{"formula": "Ga2RuLi", "sg": "Fm-3m, cubic", "xc": "HSE06", "remark": "not checked against measurements", "G/A (ballistic) across (001) [×10¹⁵ S/m²]": 0.865, "G/A (ballistic) across (110) [×10¹⁵ S/m²]": 0.858, "G/A (ballistic) across (111) [×10¹⁵ S/m²]": 0.851, "mean ballistic G/A, averaged over all planes [×10¹⁵ S/m²]": 0.860}
{"formula": "a-Al2O3 with a surface OH coverage of 7.2 per nm²", "case": "reaction Ru(tmm)(CO)3 → Ru(tmm)(CO)2* + CO (Ru(tmm)(CO)3 = tricarbonyl(trimethylenemethane)ruthenium) at a full inhibitor layer of acetylacetone (enol) (bound by Hacac + OH* → C5H7O2* + H2O; 3.6 per nm²), surface cell area 1.11 nm²", "xc": "r2SCAN+rVV10", "remark": "a surface atom is drawn up, over an unknown barrier; an unconfirmed saddle; one patch of a glass that a learned potential made; the slab has a lower form", "net Bader charge of the reacting O atom at the TS [e]": -1.39, "net Bader charge of the reacting Ru atom at the TS [e]": 0.89, "net Bader charge of the reacting C atom at the TS [e]": 1.13}
{"formula": "one Br atom on suspended graphene with a hexagonal hexavacancy whose 6 edge carbons are substituted with N", "case": "position: landing site", "xc": "RPBE-D3(0) on r2SCAN+rVV10 geometries", "magnetic moment from the integrated net spin density [Bohr magnetons]": 1}
{"formula": "Si (silicon)", "sg": "Fd-3m, cubic", "case": "periodically ordered alloy containing 1 Sn_Si per 16 Si lattice sites, neutral Si15Sn supercell, space group F-43m, uniaxial tension along [111], all other stress components relaxed", "xc": "HSE06 on r2SCAN geometries", "remark": "not checked against measurements; a rough estimate, from a coarse k-mesh; earlier instabilities weren't tested", "ideal tensile strength estimated at the r2SCAN peak strain [GPa]": 20.8}
{"formula": "bare TiN(100)", "case": "reaction IMe → C5H7N2* + H* (by C-H scission, with the H going to the surface's N; IMe = 1,3-dimethylimidazol-2-ylidene), 1.16 nm² cell, gas at 10 Pa", "xc": "transition-state theory on r2SCAN+rVV10", "remark": "this method missed its lab check on sticking probabilities; the product can fall back, so it assumes a further step that takes 1 s; with estimated vibrations", "base-10 logarithm of the per-site net rate in s⁻¹ at 150 °C, assuming no competing reactions": -10.1, "base-10 logarithm of the per-site net rate in s⁻¹ at 250 °C, assuming no competing reactions": -8.6, "base-10 logarithm of the per-site net rate in s⁻¹ at 350 °C, assuming no competing reactions": -8.9, "base-10 logarithm of the per-site net rate in s⁻¹ at 450 °C, assuming no competing reactions": -9.7}
{"formula": "the reaction Al(N(CH3)2)3I* → Al(N(CH3)2)3* + I* on Al-terminated Al3Ta(110)", "xc": "harmonic transition-state theory on r2SCAN+rVV10//rev-vdW-DF2", "remark": "the same calculation in rev-vdW-DF2 missed its lab check on barriers", "log10(k1/s⁻¹), forward step, T = 200 °C": 6.8, "log10(k1/s⁻¹), forward step, T = 300 °C": 7.9, "log10(k1/s⁻¹), forward step, T = 400 °C": 8.8, "log10 of the reverse rate coefficient in s⁻¹ per surface site at 300 °C, for unit coverages of the reacting species": 1.2}
{"formula": "(111) surface of rhodium carrying 4.0 F per nm² on the terrace", "case": "etch step *RhF + *F → RhF2(g) (the Rh is an adatom, and takes F from the terrace), 0.99 nm² supercell", "xc": "transition-state theory on rev-vdW-DF2//r2SCAN+rVV10", "remark": "not checked against measurements; its electronic state is in doubt; r2SCAN+rVV10's magnetism here may be an artefact; the products lie above the transition state; the saddle may be that of another motion", "log10 k for crossing the barrier at 25 °C (k in s⁻¹)": 9.3, "log10 k for crossing the barrier at 250 °C (k in s⁻¹)": 10.7, "log10 k for crossing the barrier at 600 °C (k in s⁻¹)": 11.4}
{"formula": "Ru(Me-amd)(CO) adsorbed on Al-terminated RuAl(100)", "case": "Me-amd: N,N'-dimethylacetamidinate", "xc": "rev-vdW-DF2", "remark": "this method missed its lab check", "formation energy (reference states: Ru(s), CH4(g), NH3(g), H2O(g), H2(g)) [eV]": 4.04}
{"formula": "short-circuited Cu(001)/PbZr0.5Ti0.5O3(001)/Cu(001) capacitor with a tetragonal P4mm film", "case": "17 cation planes thick, ending in PbO, ordered alloy, fcc Cu strained to fit the film, single domain, at the interface that the polarization points away from", "xc": "r2SCAN+rVV10", "remark": "not checked against measurements; an interface reacted", "interface distance d from the film's terminal cations to the electrode's first atomic layer [Å]": 2.51, "buckling Δz of the first electrode plane [Å]": 0.28, "QTAIM charge per unit area on the closer half of the electrode [e/nm²]": 2.94, "mean Bader charge on the outermost oxygen atoms of the film [e]": -1.20, "max. height of film O above the film's terminating cation layer [Å]": 1.45}
{"formula": "one Ru atom adsorbed on suspended graphene with an SW(55-77) defect", "xc": "r2SCAN+rVV10", "remark": "this method missed its lab check", "binding energy at the global-minimum site with respect to the free atom, positive if bound [eV]": 2.38, "ETS − E_free atom for penetration through the sheet [eV]": 0.56, "E_f at the lowest-energy site (μ_Ru = bulk Ru) [eV]": 4.29, "relative energy of the pass-through transition state (zero: Ru atom in its bulk) [eV]": 7.23, "energy at the global minimum site vs. adatom on the pristine sheet [eV]": -0.94, "relative energy of the pass-through transition state (zero: adatom on pristine sheet) [eV]": 2.00}
{"formula": "monoclinic ZrO2", "sg": "P21/c", "case": "vacancy of O next to a vacancy of Zr, charge -3, spin 1/2, on the O site with 3 Zr at a mean 2.09 Å, about C1 symmetry, nucleus: Zr with 6 O at 2.05 to 2.27 Å, 3.43 Å from the atom with the most spin", "xc": "r2SCAN on HSE06 geometries", "remark": "not checked against measurements", "⁹¹Zr quadrupole coupling constant CQ [MHz]": -49.8}
{"formula": "rock-salt GaN doped with 33.3 at.% Lu (cation basis)", "case": "σ = 0, single SQS configuration, Ga32Lu16N48", "xc": "LDA", "remark": "the same calculation in HSE06 missed its lab check", "calculated energy gap (counting any defect levels) [eV]": 1.71}
{"formula": "gaseous triethoxyborane (B(OEt)3)", "case": "B atom (bonded to 3 O), isolated molecule", "xc": "PBEsol ΔSCF on r2SCAN+rVV10 geometries", "B 1s binding energy (referenced to the vacuum level, calibrated to one measured line) [eV]": 197.61, "B 1s BE shift from B with 3 bonded Cl neighbors in BCl3 vapor [eV]": -2.37}
{"formula": "amorphous Si3N4, surface groups: 4.3 NH2/nm² + 4.3 NH/nm²", "case": "reaction N-H* + AsH3 → N-AsH2* + H2, in-plane cell area 1.16 nm², pressure of the gas 10 Pa", "xc": "transition-state theory on HSE06-D3(BJ)//r2SCAN+rVV10", "remark": "r2SCAN+rVV10 missed its lab check on sticking probabilities; its edge-sharing tetrahedra may be unusually reactive; one patch of a glass that a learned potential made; the saddle covers only part of the step; the slab has a lower form", "log10 k_fwd (k_fwd in s⁻¹, adsorbed reactant) at 250 °C": -10.9}
{"formula": "monolayer of MoS2", "case": "one impact of a neutral 25 eV Ar atom, incident along the normal, on a line that passes 1.44 Å from S at the top and 1.89 Å from S at the top, slab at 0 K", "xc": "r2SCAN molecular dynamics", "remark": "not checked against measurements; one trajectory, not a mean", "Ar kinetic energy after reflection [eV]": 7.10, "E_out/Ein for reflected Ar [%]": 28.4, "Ar reflection angle (from the surface normal) [degrees]": 23, "scattering angle of reflected Ar relative to the incident direction [degrees]": 157}
{"formula": "bilayer of WSSe (Se-W-S from the bottom) on MoSSe (Se-Mo-S from the bottom) in AbA BaB stacking", "case": "sites labeled bottom to top, uppercase for anions and lowercase for cations, strained to the same lattice parameter", "xc": "optB86b-vdW", "remark": "not checked against measurements", "potential step (top vacuum minus bottom vacuum) [mV]": -1345.1, "interlayer shear phonon frequency with the layers treated as rigid [cm⁻¹]": 18.2, "rigid-layer LBM frequency [cm⁻¹]": 31.4}
{"formula": "InGaZnO4 (IGZO)", "sg": "P2/m, monoclinic", "case": "complex formed by a substitutional magnesium impurity at the zinc site and an oxygen interstitial, net charge +2, row-wise ordering of Ga and Zn atoms", "xc": "r2SCAN", "remark": "such values missed their lab check", "initial-state ΔEB(O 1s), defective minus perfect crystal, for a single atom 3.3 Å from the defect centre (lower signed value of 2 site types there) [eV]": 0.18, "O 1s BE(defective) − BE(pristine), initial state only, single atom, higher-valued of 2 kinds of site at 3.3 Å from the defect centre [eV]": 0.50, "initial-state O 1s BE shift vs. pristine bulk (one atom, 3.4 Å from defect center) [eV]": 0.51, "initial-state O 1s BE shift vs. pristine bulk (one atom, 3.6 Å from defect center) [eV]": 0.80, "initial-state O 1s BE shift vs. pristine bulk (one atom, 3.8 Å from defect center) [eV]": 1.10, "initial-state O 1s BE shift vs. pristine bulk (one atom, 4.0 Å from defect center) [eV]": 0.97}
{"formula": "gaseous Sn(OtBu)3", "case": "name: tris(tert-butoxo)tin", "xc": "ωB97M-V//ωB97X-D3(BJ)", "O 2p contribution to the orbital occupied by the extra electron at the optimized anion geometry [%]": 37, "Sn 5s contribution to the orbital occupied by the extra electron at the optimized anion geometry [%]": 27, "Sn 5p contribution to the orbital occupied by the extra electron at the optimized anion geometry [%]": 25, "C 2p contribution to the orbital occupied by the extra electron at the optimized anion geometry [%]": 7, "RMS radius of the excess-electron orbital in the relaxed anion [Å]": 2.2}
{"formula": "Ti(CH3)Cl/γ-TiAl(110) (Al-terminated)", "xc": "optB88-vdW//rev-vdW-DF2", "remark": "the same calculation in rev-vdW-DF2 missed its lab check", "E_form using solid Ti and CH4, HCl and H2 gases as references [eV]": -1.89}
{"formula": "gaseous SiH3(NCO)⁺", "case": "doublet, cation of: (isocyanato)silane", "xc": "ωB97X-D3(BJ)", "maximum bond angle θ(H-Si-N) [degrees]": 106}
{"formula": "dissociation of adsorbed NH3 to adsorbed NH2 and H on Ru(0001) with 2.5 preadsorbed acetylacetonate ligands per nm²", "case": "1.59 nm² cell, acac: acetylacetonate", "xc": "harmonic transition-state theory on RPBE//rev-vdW-DF2", "remark": "the barrier may be too high, as the path starts above the reactants' lowest state", "log10(k1/s⁻¹), forward step, T = 200 °C": -5.5, "log10(k1/s⁻¹), forward step, T = 300 °C": -2.1, "log10(k1/s⁻¹), forward step, T = 400 °C": 0.3, "log10 of the reverse rate coefficient in s⁻¹ per surface site at 300 °C, for unit coverages of the reacting species": -2.2, "log10(reaction probability per collision from the gas) at 300 °C, site blocking by the layer ignored": -13.0}
{"formula": "gas-phase dissociative electron attachment e⁻ + ZrF4(NMe3) → ZrF3(NMe3)⁻ + F", "xc": "B2GP-PLYP-D3(BJ)//ωB97X-D3(BJ)", "remark": "not checked against measurements", "thermodynamic energy threshold E_thr at 0 K [eV]": 6.48}
{"formula": "Si3Ge in the P-4m2 structure with 3.12% substitution of Ge by As (3.8×10²⁰ cm⁻³)", "case": "atomically ordered alloy, neutral dopants on a regular lattice, r2SCAN cell of the dopant-free crystal, SOC off", "xc": "HSE06 on r2SCAN geometries", "remark": "not checked against measurements; the sampled k-points may miss some valleys", "EF relative to the CB edge (undoped host, equal number of excess electrons, jellium countercharge) [eV]": 0.301}
{"formula": "monoclinic hafnium oxide", "sg": "P21/c, monoclinic", "case": "complex formed by a substitutional nitrogen impurity at the oxygen site and a substitutional titanium impurity at the hafnium site, minimum-energy configuration at every charge state", "xc": "r2SCAN", "remark": "its two charges lie on unlike sites or axes; not checked against measurements", "charge-state transition level (2+/-) referenced to the VBM [eV]": 1.11, "rate of change with pressure of ET − EV for the (+2/-1) level [meV/GPa]": 1, "pressure coefficient of EC − ε(+2/-1) [meV/GPa]": 4}
{"formula": "aqueous cleavage of the Si-O bond of Si(OH)3-OAl(OH)3⁻ (a cluster model of a silicate of Al) by water", "case": "associative mechanism, in pure water, 3 extra water molecules treated explicitly", "xc": "ωB97M-V/C-PCM//B3LYP-D4", "remark": "this method missed its lab check; the change with temperature is unreliable; the metal has fewer neighbors than in many solids, so may react far more easily than its film; the metal may hold too few waters; forms with a further bridge, which can be much lower, were left out", "log10(k_Eyring/s⁻¹) per bond at 80 °C in pure water": -4.8, "log10(k_Eyring/s⁻¹) per bond at 160 °C in pure water": -3.5}
{"formula": "an isolated pair of neutral N and Ag atoms", "case": "lowest electronic state found, head-on collision, by centre-of-mass energy", "xc": "scalar-relativistic LDA", "remark": "not checked against measurements", "turning-point distance for a collision energy of 1000 eV [Å]": 0.4347, "turning-point distance for a collision energy of 3000 eV [Å]": 0.281}
{"formula": "4H-SiC", "sg": "P63mc", "case": "Zn on Si's site, 4H polytype, charge +1, spin 3/2, on the hexagonal site of Si, about C3v symmetry, nucleus: C with 4 Si at 1.88 to 1.89 Å, 2.95 Å from the atom with the most spin, mean of 6 alike", "xc": "HSE06", "principal ¹³C hyperfine coupling constant of smallest magnitude [MHz]": 0.68, "intermediate-magnitude principal value of the ¹³C hyperfine tensor [MHz]": 0.88, "¹³C hyperfine principal value Azz (largest in magnitude) [MHz]": 7.47, "core-polarization contribution to the ¹³C isotropic hyperfine coupling constant [MHz]": -2.60}
{"formula": "V_O–S complex near the a-SiO2/a-InGaZnO4 interface, model 2", "case": "a-InGaZnO4 side of interface 1, d = 1.2 Å", "xc": "HSE06", "remark": "one site in one model; a metastable level; the glass itself may hold the carrier; its depth differs with its charge; this method missed its lab check", "trap energy ET − EV for the +2/+1 transition, with respect to the a-InGaZnO4 valence band [eV]": 2.35}
{"formula": "a-TiO2 with a surface OH coverage of 4.1 per nm²", "case": "reaction O-H* + Hf(NMe2)4 → O-Hf(NMe2)3* + HNMe2 (Hf(NMe2)4 = tetrakis(dimethylamido)hafnium) at a full inhibitor layer of aniline (bound by aniline + OH* → C6H6N* + H2O; 2.7 per nm²), in-plane cell area 1.46 nm², pressure of the gas 10 Pa", "xc": "transition-state theory on rev-vdW-DF2//r2SCAN+rVV10", "remark": "not checked against measurements; a surface atom is drawn up, over an unknown barrier; one patch of a glass that a learned potential made; with estimated vibrations", "log10 kr (reverse reaction, kr in s⁻¹) at 250 °C": 5.2, "kB T² d ln k_des/dT for the gaseous product at 250 °C [eV]": 1.22, "log10 of the first-order rate constant for desorption of the gaseous product in s⁻¹ at 250 °C": 6.2}
{"formula": "YCo2B2", "sg": "I4/mmm", "case": "r2SCAN structure", "xc": "r2SCAN + SOC", "mean Fermi velocity vF [×10⁵ m/s]": 5.49}
{"formula": "ferroelectric Pca2_1 Hf0.5Zr0.5O2(001) film sandwiched between Mo(110) electrodes under short-circuit conditions", "case": "8 cation planes thick, ordered alloy, bcc Mo strained to fit the film, abrupt single-domain model, polarization counted from cubic fluorite, with 1 O added for each outermost cation at its top interface, polarized away from the top interface", "xc": "r2SCAN+rVV10", "remark": "not checked against measurements; includes any change in the interface's reconstruction", "formation energy of the O-rich interface from the stoichiometric one, referenced to O2 at 0 K without correction [eV per O added]": -4.04}
{"formula": "(001)Si/SiO2 structure (model no. 2)", "case": "Si atom (bonded to 3 O at 1.61 to 1.65 Å and 1 Si at 2.56 Å; 1.3 Å from the defect's centre; 1.5 Å into the amorphous SiO2 from the interface) at an O vacancy (charge 0; 0.2 Å into the amorphous SiO2 from the interface) in a stack", "xc": "HSE06 ΔSCF", "remark": "atoms' shifts narrowly missed their lab check; one small model of the interface; the frozen core made Si's shifts 12% too large in test molecules; includes this model's interface dipole", "Si 2p binding energy shift with respect to the average in the interior of defect-free silicon [eV]": 2.93}